DFT results

crystal; space group; system; functional; remark; result
Ge7Si6Sn; C2, no. 5; -; r²SCAN; doubtful: it includes the strain energy of another functional's geometry; formation energy 0.03 eV per atom
O4TiW; Cmmm, no. 65; -0.5% (100) biaxial strain; GGA-PBE; -; volume 11.0 Å³ per atom
PbS2Sn; -; 2D sheet, in-plane εxx = εyy = -0.75%; HSE06@PBE; -; computed smallest direct gap 1.964 eV
GePb; P-3m1, no. 164; -; GGA-PBE; without LO-TO splitting; highest zone-center phonon frequency 254 cm⁻¹
Na4FeO3; Cc; spins alternating (001) planes; r²SCAN; -; "largest spin moment on one atom 3.508 μB; energy relative to the ferromagnetic start -12.24 meV per Fe atom"
ordered ZnS0.5Se0.5; Ima2, no. 46; -; GGA-PBE; -; "density 4.595 g/cm³; mean distance to the nearest neighbour 2.392 Å; lattice constant a 7.905 Å; lattice constant b 7.908 Å; lattice constant c 11.18 Å"
hafnium disilicide (HfSi2); P6/mmm, no. 191; -; SCAN; doubtful: it includes the strain energy of another functional's geometry; energy relative to the Cmcm structure 455.2 meV/atom
Ga3Y; Pm-3m, no. 221; -; DFT-LDA; -; volume 18.1 Å³ per atom